1. Rb₄CdZnSn₂ (No. 12): PBEsol Debye temperature derived from elastic moduli 127.1 K
2. Zr₆FeIn₅ (No. 71): PBEsol formation energy from the elements -0.30 eV per atom